Computed values

[PBEsol on r²SCAN+rVV10 geometries] a shorted capacitor of tetragonal (P4mm) PbZr0.5Ti0.5O3 (001) between Pd(001) electrodes, 17 cation planes thick, ending in (Zr,Ti)O2, ordered alloy, fcc Pd strained to fit the film, abrupt single-domain model (remark: the same calculation in r2SCAN+rVV10 missed its lab check; sensitive to spin; includes any change in the interface's bonding): change in electron Schottky barrier height on polarization reversal (P away from minus toward the electrode) = 1.08 eV
[RPBE on r²SCAN+rVV10 geometries] a shorted capacitor of polar (Pca21) Hf0.5Zr0.5O2 (001) between W(110) electrodes, 8 cation planes thick, ordered alloy, bcc W strained to fit the film, abrupt single-domain model, polarization counted from cubic fluorite, with 1/2 H added for each outermost cation at its top interface, at the top electrode (remark: the same calculation in r2SCAN+rVV10 missed its lab check; includes any change in the interface's bonding): change in electron Schottky barrier height on polarization reversal (P away from minus toward the electrode) = -0.10 eV
[TASK on r²SCAN+rVV10 geometries] a shorted capacitor of polar (Pca21) ZrO2 (111) between Ru(0001) electrodes, 6 cation planes thick, hcp Ru strained to fit the film, abrupt single-domain model, polarization counted from cubic fluorite, with 1 O added for each outermost cation at its top interface, at the top electrode (remark: the same calculation in r2SCAN+rVV10 missed its lab check; includes any change in the interface's bonding): change in electron Schottky barrier height on polarization reversal (P away from minus toward the electrode) = 0.37 eV
[r²SCAN+rVV10] a shorted capacitor of polar (Pca21) Hf0.5Zr0.5O2 (001) between Ti-ended TiN(111) electrodes, 8 cation planes thick, ordered alloy, rock-salt TiN strained to fit the film, abrupt single-domain model, polarization counted from cubic fluorite, with 1 O removed for each outermost cation at its top interface, at the top electrode (remark: this method missed its lab check; a band edge is near the Fermi level in r2SCAN+rVV10, so carriers may spill into the film; electrons in the film probably pin an interface's barrier; includes any change in the interface's bonding): change in electron Schottky barrier height on polarization reversal (P away from minus toward the electrode) = 1.03 eV
[r²SCAN+rVV10] (001)-oriented polar orthorhombic Hf₀.₅Zr₀.₅O₂ film (space group Pca2_1) between two short-circuited RuAl(110) electrodes, 8 cation planes thick, ordered alloy, CsCl-type RuAl strained to fit the film, abrupt single-domain model, polarization counted from cubic fluorite, with 1/2 O removed and 1/2 F added for each outermost cation at its top interface, at the top electrode (remark: this method missed its lab check; includes any change in the interface's bonding): change in electron Schottky barrier height on polarization reversal (P away from minus toward the electrode) = -0.73 eV, effective interfacial screening length = -0.055 Å
[TASK on r²SCAN+rVV10 geometries] orthorhombic (Pca2_1) HfO₂(001) ferroelectric capacitor with Ti-terminated TiN(111) electrodes at zero bias, 10 cation layers thick, TiN (NaCl structure) strained to the film's in-plane lattice, single-domain state, abrupt interfaces, polarization zero at cubic fluorite (remark: the same calculation in r2SCAN+rVV10 missed its lab check; includes any change in the interface's bonding): change in electron Schottky barrier height on polarization reversal (P away from minus toward the electrode) = -0.07 eV
[r²SCAN+rVV10] short-circuited MoSi₂(110)/wurtzite Al₀.₈₆Sc₀.₁₄N(0001)/MoSi₂(110) capacitor, 8 cation planes thick, ordered alloy with zigzag chains of the rarer cation, tetragonal MoSi2 strained to fit the film, abrupt single-domain model (remark: this method missed its lab check; the electrode is strained by up to 7.5%; an electrode reconstructed; includes any change in the interface's bonding): change in electron Schottky barrier height on polarization reversal (P away from minus toward the electrode) = -0.26 eV, effective interfacial screening length = -0.009 Å
[r²SCAN+rVV10] orthorhombic (Pca2_1) ZrO₂(001) ferroelectric capacitor with Ti-terminated TiN(111) electrodes at zero bias, 10 cation layers thick, TiN (NaCl structure) strained to the film's in-plane lattice, single-domain state, abrupt interfaces, polarization zero at cubic fluorite (remark: this method missed its lab check; a band edge is near the Fermi level in r2SCAN+rVV10, so carriers may spill into the film; electrons in the film probably pin an interface's barrier; includes any change in the interface's bonding): change in electron Schottky barrier height on polarization reversal (P away from minus toward the electrode) = 0.69 eV
[LDA on r²SCAN+rVV10 geometries] shorted metal-ferroelectric-metal structure of Pca2_1 ZrO₂(001) with W(110) as top and bottom electrodes, 8 cation planes thick, bcc W strained to fit the film, abrupt single-domain model, polarization counted from cubic fluorite, with 1/2 H added for each outermost cation at its top interface, at the top electrode (remark: the same calculation in r2SCAN+rVV10 missed its lab check; includes any change in the interface's bonding): change in electron Schottky barrier height on polarization reversal (P away from minus toward the electrode) = -0.16 eV
[PBEsol on r²SCAN+rVV10 geometries] parallel-plate capacitor of wurtzite-type Al₀.₆₇Sc₀.₃₃N(0001) with both Mo(110) plates grounded, 8 cation planes thick, ordered alloy with zigzag chains of the rarer cation, bcc Mo strained to fit the film, single domain, with In in place of all the outermost cations at its top interface, at the bottom electrode (remark: the same calculation in r2SCAN+rVV10 missed its lab check; an interface reacted; includes any change in the interface's bonding): change in electron Schottky barrier height on polarization reversal (P away from minus toward the electrode) = -0.44 eV
[RPBE on r²SCAN+rVV10 geometries] orthorhombic (Pca2_1) HfO₂(001) ferroelectric capacitor with Mo-terminated MoN(0001) electrodes at zero bias, 8-cation-layer monodomain film, abrupt interfaces, NiAs-type MoN electrodes strained to match, cubic fluorite as the polarization reference (remark: the same calculation in r2SCAN+rVV10 missed its lab check; the electrode is strained by up to 5.7%; includes any change in the interface's bonding): change in electron Schottky barrier height on polarization reversal (P away from minus toward the electrode) = -0.63 eV
[RPBE on r²SCAN+rVV10 geometries] a shorted capacitor of wurtzite GaN (0001) between LaO-ended LaNiO3(001) electrodes, 8 cation planes thick, cubic perovskite LaNiO3 strained to fit the film, single domain (remark: the same calculation in r2SCAN+rVV10 missed its lab check; an electrode reconstructed; an interface reacted; includes any change in the interface's bonding): change in electron Schottky barrier height on polarization reversal (P away from minus toward the electrode) = 0.89 eV
[LDA on r²SCAN+rVV10 geometries] metal-ferroelectric-metal stack of (111)-oriented Pca2_1 Hf₀.₅Zr₀.₅O₂ and Pt(111) electrodes at zero bias, 6 cation planes thick, ordered alloy, fcc Pt strained to fit the film, abrupt single-domain model, polarization counted from cubic fluorite, with Ta in place of all the outermost cations and 1/2 O added for each outermost cation at its top interface, at the bottom electrode (remark: the same calculation in r2SCAN+rVV10 missed its lab check; an electrode reconstructed; includes any change in the interface's bonding): change in electron Schottky barrier height on polarization reversal (P away from minus toward the electrode) = -0.07 eV
[spin-polarized r²SCAN+rVV10 on geometries relaxed without spin] a shorted capacitor of wurtzite Al0.67Sc0.33N (0001) on Pt(111) and under W-ended WN(0001), 8 cation planes thick, ordered alloy with zigzag chains of the rarer cation, fcc Pt and NiAs-type WN strained to fit the film, abrupt single-domain model, at the bottom electrode (remark: the same calculation in r2SCAN+rVV10 missed its lab check; includes any change in the interface's bonding): change in electron Schottky barrier height on polarization reversal (P away from minus toward the electrode) = -0.42 eV
[LDA on r²SCAN+rVV10 geometries] NiAl(001)/PbZr₀.₅Ti₀.₅O₃(001)/NiAl(001) capacitor (P4mm film, Ni-terminated electrodes) under short-circuit boundary conditions, 16 cation planes thick, ending in (Zr,Ti)O2 below and PbO above, ordered alloy, CsCl-type NiAl strained to fit the film, abrupt single-domain model, at the top electrode (remark: the same calculation in r2SCAN+rVV10 missed its lab check; carriers spilled into the film in r2SCAN+rVV10, so barriers and fields reflect a pinned band edge, not the interface; includes any change in the interface's bonding): change in electron Schottky barrier height on polarization reversal (P away from minus toward the electrode) = 0.88 eV
[PBEsol with a finer k-mesh on r²SCAN+rVV10 geometries] short-circuited capacitor of orthorhombic Pca2_1 Hf₀.₅Zr₀.₅O₂(001) with TaN(001) electrodes, 8 cation layers, ordered alloy, rock-salt TaN strained to match the film, abrupt interfaces, single domain, polarization referenced to cubic fluorite (remark: the same calculation in r2SCAN+rVV10 missed its lab check; the electrode is strained by up to 6.9%; includes any change in the interface's bonding): change in electron Schottky barrier height on polarization reversal (P away from minus toward the electrode) = 0.43 eV
[r²SCAN+rVV10] shorted capacitor of polar (Pca21) Hf0.5Zr0.5O2 (001) on Ti-ended TiN(111) and under W(110), 8 cation planes thick, ordered alloy, rock-salt TiN and bcc W strained to fit the film, abrupt single-domain model, polarization counted from cubic fluorite, at the top electrode (remark: this method missed its lab check; includes any change in the interface's bonding): change in electron Schottky barrier height on polarization reversal (P away from minus toward the electrode) = -0.62 eV, effective interfacial screening length = -0.051 Å
[PBEsol with a finer k-mesh on r²SCAN+rVV10 geometries] shorted metal-ferroelectric-metal structure of Pca2_1 HfO₂(001) with W(110) as top and bottom electrodes, 8 cation planes thick, bcc W strained to fit the film, abrupt single-domain model, polarization counted from cubic fluorite, with 1/2 O removed for each outermost cation at its top interface, at the top electrode (remark: the same calculation in r2SCAN+rVV10 missed its lab check; includes any change in the interface's bonding): change in electron Schottky barrier height on polarization reversal (P away from minus toward the electrode) = 0.32 eV
[PBEsol on r²SCAN+rVV10 geometries] shorted metal-ferroelectric-metal structure of Pca2_1 Hf₀.₅Zr₀.₅O₂(111) with Ru(0001) as top and bottom electrodes, 6 cation planes thick, ordered alloy, hcp Ru strained to fit the film, abrupt single-domain model, polarization counted from cubic fluorite, with Mo in place of all the outermost cations and 1 O added for each outermost cation at its top interface, at the top electrode (remark: the same calculation in r2SCAN+rVV10 missed its lab check; rough, as the potential in the film isn't linear; includes any change in the interface's bonding): change in electron Schottky barrier height on polarization reversal (P away from minus toward the electrode) = 0.17 eV
[RPBE on r²SCAN+rVV10 geometries] shorted metal-ferroelectric-metal structure of Pca2_1 HfO₂(111) with Ru(0001) as top and bottom electrodes, 6 cation planes thick, hcp Ru strained to fit the film, abrupt single-domain model, polarization counted from cubic fluorite, with 1/2 H added for each outermost cation at its top interface, at the top electrode (remark: the same calculation in r2SCAN+rVV10 missed its lab check; includes any change in the interface's bonding): change in electron Schottky barrier height on polarization reversal (P away from minus toward the electrode) = 0.03 eV
[RPBE on r²SCAN+rVV10 geometries] a shorted capacitor of polar (Pca21) Hf0.5Zr0.5O2 (111) between Rh(111) electrodes, 6 cation planes thick, ordered alloy, fcc Rh strained to fit the film, abrupt single-domain model, polarization counted from cubic fluorite, with 1/2 O removed for each outermost cation at its top interface, at the bottom electrode (remark: the same calculation in r2SCAN+rVV10 missed its lab check; includes any change in the interface's bonding): change in electron Schottky barrier height on polarization reversal (P away from minus toward the electrode) = -0.13 eV
[LDA on r²SCAN+rVV10 geometries] capacitor at V = 0 (film: wurtzite Al₀.₆₇Sc₀.₃₃N (0001), both electrodes: TiN (111) with Ti termination), 8 cation planes thick, ordered alloy with zigzag chains of the rarer cation, rock-salt TiN strained to fit the film, single domain, with Al in place of the metal of the electrode's first plane at its top interface, at the bottom electrode (remark: the same calculation in r2SCAN+rVV10 missed its lab check; the electrode is strained by up to 5.6%; an interface reacted; includes any change in the interface's bonding): change in electron Schottky barrier height on polarization reversal (P away from minus toward the electrode) = -0.92 eV
[LDA on r²SCAN+rVV10 geometries] shorted metal/Al₀.₆₇Sc₀.₃₃N/metal structure ((0001)-oriented wurtzite film, Ru(0001) electrodes), 8 cation planes thick, ordered alloy with zigzag chains of the rarer cation, hcp Ru strained to fit the film, abrupt single-domain model, with 1/3 N removed for each outermost cation at its top interface, at the bottom electrode (remark: the same calculation in r2SCAN+rVV10 missed its lab check; includes any change in the interface's bonding): change in electron Schottky barrier height on polarization reversal (P away from minus toward the electrode) = -0.37 eV
[LDA on r²SCAN+rVV10 geometries] shorted metal-ferroelectric-metal structure of Pca2_1 Hf₀.₅Zr₀.₅O₂(001) with Mo(110) as top and bottom electrodes, 8 cation planes thick, ordered alloy, bcc Mo strained to fit the film, abrupt single-domain model, polarization counted from cubic fluorite, with Al in place of the metal of the electrode's first plane at its top interface, at the bottom electrode (remark: the same calculation in r2SCAN+rVV10 missed its lab check; an electrode reconstructed; includes any change in the interface's bonding): change in electron Schottky barrier height on polarization reversal (P away from minus toward the electrode) = -0.01 eV
[PBEsol with a finer k-mesh on r²SCAN+rVV10 geometries] a shorted capacitor of wurtzite ZnO (0001) between Mo-ended MoN(0001) electrodes, 8 cation planes thick, NiAs-type MoN strained to fit the film, single domain (remark: the same calculation in r2SCAN+rVV10 missed its lab check; an interface reacted; a band edge is near the Fermi level in r2SCAN+rVV10, so carriers may spill into the film; includes any change in the interface's bonding): change in electron Schottky barrier height on polarization reversal (P away from minus toward the electrode) = 0.28 eV
[PBEsol on r²SCAN+rVV10 geometries] a shorted capacitor of polar (Pca21) Hf0.5Zr0.5O2 (001) on Ti-ended TiN(111) and under Ta(110), 8 cation planes thick, ordered alloy, rock-salt TiN and bcc Ta strained to fit the film, abrupt single-domain model, polarization counted from cubic fluorite, at the top electrode (remark: the same calculation in r2SCAN+rVV10 missed its lab check; includes any change in the interface's bonding): change in electron Schottky barrier height on polarization reversal (P away from minus toward the electrode) = -0.61 eV
[r²SCAN+rVV10] shorted metal-ferroelectric-metal structure of Pca2_1 ZrO₂(001) with Mo(110) as top and bottom electrodes, 8 cation monolayers, bcc molybdenum epitaxially strained to the film, atomically sharp interfaces, single domain, P measured from cubic fluorite (remark: this method missed its lab check; includes any change in the interface's bonding): change in electron Schottky barrier height on polarization reversal (P away from minus toward the electrode) = 0.03 eV, effective interfacial screening length = 0.002 Å
[LDA on r²SCAN+rVV10 geometries] a shorted capacitor of wurtzite AlN (0001) between TaC(110) electrodes, 8 cation planes thick, rock-salt TaC strained to fit the film, abrupt single-domain model (remark: the same calculation in r2SCAN+rVV10 missed its lab check; an electrode reconstructed; includes any change in the interface's bonding): change in electron Schottky barrier height on polarization reversal (P away from minus toward the electrode) = 0.11 eV
[PBEsol on r²SCAN+rVV10 geometries] a shorted capacitor of polar (Pca21) Hf0.5Zr0.5O2 (001) on Ti-ended TiN(111) and under Al(111), 8 cation planes thick, ordered alloy, rock-salt TiN and fcc Al strained to fit the film, abrupt single-domain model, polarization counted from cubic fluorite, at the top electrode (remark: the same calculation in r2SCAN+rVV10 missed its lab check; the top electrode is strained by up to 6.9%; an electrode reconstructed; includes any change in the interface's bonding): change in electron Schottky barrier height on polarization reversal (P away from minus toward the electrode) = -0.42 eV
[spin-polarized r²SCAN+rVV10 on geometries relaxed without spin] a shorted capacitor of wurtzite AlN (0001) between Ti-ended TiN(111) electrodes, 8 cation planes thick, rock-salt TiN strained to fit the film, abrupt single-domain model, with 1/3 N removed for each outermost cation at its top interface, at the top electrode (remark: the same calculation in r2SCAN+rVV10 missed its lab check; sensitive to spin; includes any change in the interface's bonding): change in electron Schottky barrier height on polarization reversal (P away from minus toward the electrode) = -0.70 eV
[LDA on r²SCAN+rVV10 geometries] orthorhombic (Pca2_1) Hf₀.₅Zr₀.₅O₂(001) ferroelectric capacitor with O-terminated RuO₂(100) electrodes at zero bias, 8 cation planes thick, ordered alloy, rutile RuO2 strained to fit the film, abrupt single-domain model, polarization counted from cubic fluorite, with 1/2 O removed and 1/2 F added for each outermost cation at its top interface, at the top electrode (remark: the same calculation in r2SCAN+rVV10 missed its lab check; an electrode reconstructed; sensitive to spin; includes any change in the interface's bonding): change in electron Schottky barrier height on polarization reversal (P away from minus toward the electrode) = 0.83 eV
[LDA on r²SCAN+rVV10 geometries] shorted metal/Al₀.₈₆B₀.₁₄N/metal structure ((0001)-oriented wurtzite film, Ru(0001) electrodes), 8 cation layers thick, ordered alloy with zigzag minority-cation chains, hcp Ru strained to match the film, single domain (remark: the same calculation in r2SCAN+rVV10 missed its lab check; an interface reacted; includes any change in the interface's bonding): change in electron Schottky barrier height on polarization reversal (P away from minus toward the electrode) = -0.61 eV